DFT results

With r2SCAN+rVV10, we obtain for the etch step (*Si)SiF3 + Br(g) → *Si• + SiBrF3(g) (Br• breaking the last Si-Si back bond; once the site has reacted with 2 F2) on (2×1) Si(100) with F on every dimer atom, one each (1.18 nm² cell) (remark: this method missed its lab check on barriers; a barrierless path may exist; semilocal DFT tends to lower or remove radicals' barriers; without the halogen atom's spin-orbit coupling) a transition-state energy vs. reactants at infinite separation of 0.13 eV.

Calculations on the reaction Si-O + CH3OH → Si-OCH3 + H-O of one molecule with one Si-O bond in Si28B6P4O75 glass (a borophosphosilicate with Si, B and P in the atomic proportions 14:3:2) (at one 1.64 Å bond picked for a low product, with the attacked Si bonded to 4 O, and the leaving O to 1 P and 1 Si at an angle of 137° to the bond) with PBE0-D3(BJ) on r2SCAN+rVV10 geometries (remark: barely checked against measurements; the glass is a bond-switching model; probably about 0.2 eV too low, to judge by coupled cluster on molecules) yield a transition-state energy relative to the gas-phase molecule and pristine glass of 0.80 eV and an Ea (from the molecule's lowest state next to the bond) of 1.34 eV.

With r2SCAN on r2SCAN+rVV10 geometries, we obtain for the reaction Al-N + H2 → Al-H + H-N of one molecule with one Al-N bond in glassy Al3O3N (lowest found in a search over such bonds) (remark: barely checked against measurements; a learned potential made the glass; probably about 0.2 eV too low, to judge by coupled cluster on molecules; the search is unsure in glasses with a metal) a transition-state energy relative to the gas-phase molecule and pristine glass of 1.34 eV.

Calculations on the reaction P-O + HBr → P-Br + H-O of one molecule with one P-O bond in amorphous phosphosilicate with a 1:8 phosphorus-to-silicon atom ratio (represented by Si32P4O74) (at one 1.54 Å bond picked as typical, with the attacked P bonded to 4 O, and the leaving O to 1 P and 1 Si at an angle of 157° to the bond) with PBE0-D3(BJ) on r2SCAN+rVV10 geometries (remark: barely checked against measurements; the glass is a bond-switching model; probably about 0.2 eV too low, to judge by coupled cluster on molecules) yield a transition-state energy relative to the gas-phase molecule and pristine glass of 2.14 eV and an Ea (from the molecule's lowest state next to the bond) of 2.57 eV.

Calculations on the reaction Si-N + H2S → Si-SH + H-N of one molecule with one Si-N bond in glassy Si2N2O (lowest found in a search over such bonds) with PBE0-D3(BJ) on r2SCAN+rVV10 geometries (remark: barely checked against measurements; a learned potential made the glass; probably about 0.2 eV too low, to judge by coupled cluster on molecules; the attacked bond doesn't fully break) yield a transition-state energy relative to the gas-phase molecule and pristine glass of 1.01 eV.

Calculations on the reaction Si-O + HBr → Si-Br + H-O of one molecule with one Si-O bond in standard-density a-SiO2 network prepared by the bond-switch technique (at one 1.63 Å bond picked for a low product, with the attacked Si bonded to 4 O, and the leaving O to 2 Si at an angle of 133° to the bond) with r2SCAN on r2SCAN+rVV10 geometries (remark: barely checked against measurements; the glass is a bond-switching model; probably about 0.2 eV too low, to judge by coupled cluster on molecules) yield a transition-state energy relative to the gas-phase molecule and pristine glass of 0.92 eV and an Ea (from the molecule's lowest state next to the bond) of 1.10 eV.

Calculations on the reaction Si-Si + HCl → Si-Cl + H-Si of one molecule with one Si-Si bond in amorphous Si44O66 (SiOₓ, x = 1.5) (at one 2.42 Å bond picked for a low product, with the attacked Si bonded to 2 O and 2 Si, and the leaving Si to 2 O and 2 Si at angles of 102°, 111° and 117° to the bond) with r2SCAN on r2SCAN+rVV10 geometries (remark: barely checked against measurements; the glass is a bond-switching model; other bonds change too; probably about 0.2 eV too low, to judge by coupled cluster on molecules; the highest of 3 saddles) yield a transition-state energy relative to the gas-phase molecule and pristine glass of 1.77 eV and an Ea (from the molecule's lowest state next to the bond) of 1.70 eV.

With r2SCAN+rVV10, we obtain for the reaction Sn-O + NH3 → Sn-NH2 + H-O of one molecule with one Sn-O bond in glassy ZnSnO3 (at one 2.03 Å bond picked as typical, with the attacked Sn bonded to 6 O, and the leaving O to 1 Zn and 2 Sn at angles of 106° and 128° to the bond) (remark: barely checked against measurements; a learned potential made the glass; other bonds change too; probably about 0.2 eV too low, to judge by coupled cluster on molecules; the search is unsure in glasses with a metal; the energy may include a settling of the glass; a higher saddle may lie on the way) a transition-state energy relative to the gas-phase molecule and pristine glass of 2.53 eV.

With r2SCAN on r2SCAN+rVV10 geometries, we obtain for the reaction Se-Se + HCl → Se-Cl + H-Se of one molecule with one Se-Se bond in glassy GeSe2 (at one 2.35 Å bond picked as typical, with the attacked Se bonded to 1 Se and 1 Ge, and the leaving Se to 1 Se and 1 Ge at an angle of 96° to the bond) (remark: barely checked against measurements; a learned potential made the glass; other bonds change too; probably about 0.2 eV too low, to judge by coupled cluster on molecules; the highest of 2 saddles; the attacked bond doesn't fully break) a transition-state energy relative to the gas-phase molecule and pristine glass of 1.60 eV and an Ea (from the molecule's lowest state next to the bond) of 1.59 eV.

With r2SCAN on r2SCAN+rVV10 geometries, we obtain for the reaction Si-O + NH3 → Si-NH2 + H-O of one molecule with one Si-O bond in glassy ZrSiO4 (at one 1.64 Å bond picked as typical, with the attacked Si bonded to 4 O, and the leaving O to 2 Si at an angle of 120° to the bond) (remark: barely checked against measurements; a learned potential made the glass; other bonds change too; probably about 0.2 eV too low, to judge by coupled cluster on molecules; the search is unsure in glasses with a metal; the highest of 2 saddles) a transition-state energy relative to the gas-phase molecule and pristine glass of 2.30 eV.

Calculations on the reaction Y-O + NH3 → Y-NH2 + H-O of one molecule with one Y-O bond in glassy Y2O3 (at one 2.19 Å bond picked for a low transition state, with the attacked Y bonded to 6 O, and the leaving O to 3 Y at angles of 113° and 124° to the bond) with r2SCAN+rVV10 (remark: barely checked against measurements; a learned potential made the glass; other bonds change too; probably about 0.2 eV too low, to judge by coupled cluster on molecules; the search is unsure in glasses with a metal; the attacked bond doesn't fully break; includes a lasting rearrangement of the glass) yield a transition-state energy relative to the gas-phase molecule and pristine glass of -0.13 eV.

Calculations on the reaction Ge-Se + HCl → Ge-Cl + H-Se of one molecule with one Ge-Se bond in glassy GeSe (mean over 3 typical bonds) with rev-vdW-DF2 on r2SCAN+rVV10 geometries (remark: barely checked against measurements; a learned potential made the glass; probably about 0.2 eV too low, to judge by coupled cluster on molecules; many such bonds gave no path; at some sites the attacked bond doesn't fully break; at some sites a higher saddle may lie on the way) yield a transition-state energy relative to the gas-phase molecule and pristine glass of 0.84 eV and an Ea (from the molecule's lowest state next to the bond) of 0.68 eV.

With r2SCAN+rVV10, we obtain for the reaction Al-O + H2 → Al-H + H-O of one molecule with one Al-O bond in glassy LaAlO3 (at one 1.76 Å bond picked for a low transition state, with the attacked Al bonded to 4 O, and the leaving O to 1 Al and 3 La at angles of 84°, 123° and 131° to the bond) (remark: barely checked against measurements; a learned potential made the glass; other bonds change too; probably about 0.2 eV too low, to judge by coupled cluster on molecules; the search is unsure in glasses with a metal; the attacked bond doesn't fully break; a higher saddle may lie on the way) a transition-state energy relative to the gas-phase molecule and pristine glass of 1.01 eV.

Calculations on the reaction Si-H + HBr → Si-Br + H2 of one molecule with one Si-H bond in amorphous Si46N32C26H28 (SiCN:H, [H] = 21 at.%) (at one 1.49 Å bond picked for a low product, with the attacked Si bonded to 1 H, 2 N and 1 C, and the leaving H to 1 Si) with PBE0-D3(BJ) on r2SCAN+rVV10 geometries (remark: barely checked against measurements; the glass is a bond-switching model; this glass's gap and easiest reactions may be those of defects; probably about 0.2 eV too low, to judge by coupled cluster on molecules) yield a transition-state energy relative to the gas-phase molecule and pristine glass of 0.96 eV and an Ea (from the molecule's lowest state next to the bond) of 1.21 eV.

Calculations on the reaction Se-Se + H2 → Se-H + H-Se of one molecule with one Se-Se bond in glassy As2Se3 (lowest found in a search over such bonds) with rev-vdW-DF2 on r2SCAN+rVV10 geometries (remark: barely checked against measurements; a learned potential made the glass; probably about 0.2 eV too low, to judge by coupled cluster on molecules) yield a transition-state energy relative to the gas-phase molecule and pristine glass of 1.20 eV.

Calculations on the reaction Ge-S + HCl → Ge-Cl + H-S of one molecule with one Ge-S bond in glassy GeS2 (at one 2.27 Å bond picked as typical, with the attacked Ge bonded to 4 S, and the leaving S to 2 Ge at an angle of 82° to the bond) with r2SCAN on r2SCAN+rVV10 geometries (remark: barely checked against measurements; a learned potential made the glass; probably about 0.2 eV too low, to judge by coupled cluster on molecules; a higher saddle may lie on the way) yield a transition-state energy relative to the gas-phase molecule and pristine glass of 1.14 eV and an Ea (from the molecule's lowest state next to the bond) of 1.23 eV.

Calculations on the ligand transfer F* + TiCl4 → Cl* + TiFCl3, which hands Cl to a top Zr atom (originally bonded to 5 F and 3 O; already with 2 Cl in place of as many F) on fluorinated (-111) surface of monoclinic ZrO2 with 18.0 F atoms per nm² (1.33 nm² cell) with RPBE//r2SCAN+rVV10 (remark: r2SCAN+rVV10 missed its lab check on barriers; a lower path may exist; other bonds change too; the saddle covers only part of the step; the starting surface has a lower form; the surface is metastable, as it has a lower form) yield a transition-state energy vs. reactants at infinite separation of 1.38 eV.

With r2SCAN+rVV10, we obtain for the reaction Si-O + CH3OH → Si-OCH3 + H-O of one molecule with one Si-O bond in glassy HfSiO4 (at one 1.62 Å bond picked as typical, with the attacked Si bonded to 4 O, and the leaving O to 2 Si at an angle of 133° to the bond) (remark: barely checked against measurements; a learned potential made the glass; probably about 0.2 eV too low, to judge by coupled cluster on molecules; the search is unsure in glasses with a metal) a transition-state energy relative to the gas-phase molecule and pristine glass of 1.74 eV and an Ea (from the molecule's lowest state next to the bond) of 0.82 eV.

Calculations on the reaction Sn-O + H2O → Sn-OH + H-O of one molecule with one Sn-O bond in glassy SnO2 (at one 2.05 Å bond picked for a low transition state, with the attacked Sn bonded to 5 O, and the leaving O to 3 Sn at angles of 106° and 126° to the bond) with rev-vdW-DF2 on r2SCAN+rVV10 geometries (remark: barely checked against measurements; a learned potential made the glass; other bonds change too; probably about 0.2 eV too low, to judge by coupled cluster on molecules; the search is unsure in glasses with a metal; the attacked bond doesn't fully break) yield a transition-state energy relative to the gas-phase molecule and pristine glass of -0.32 eV.

With r2SCAN on r2SCAN+rVV10 geometries, we obtain for the reaction Si-CH3 + CH3OH → Si-OCH3 + CH4 of one molecule with one Si-CH3 bond in organosilicate glass (SiCOH) with one methyl group to three Si (modelled as Si30C10O55H30) (at one 1.83 Å bond picked for a low product, with the attacked Si bonded to 3 O and 1 C, and the leaving C to 3 H and 1 Si at angles of 110°, 111° and 112° to the bond) (remark: barely checked against measurements; the glass is a bond-switching model; probably about 0.2 eV too low, to judge by coupled cluster on molecules) a transition-state energy relative to the gas-phase molecule and pristine glass of 2.13 eV and an Ea (from the molecule's lowest state next to the bond) of 2.29 eV.

Calculations on the reaction Zn-O + H2 → Zn-H + H-O of one molecule with one Zn-O bond in glassy InGaZnO4 (lowest found in a search over such bonds) with rev-vdW-DF2 on r2SCAN+rVV10 geometries (remark: barely checked against measurements; a learned potential made the glass; probably about 0.2 eV too low, to judge by coupled cluster on molecules; the search is unsure in glasses with a metal; reducing the cations instead may be far more favourable) yield a transition-state energy relative to the gas-phase molecule and pristine glass of 0.79 eV.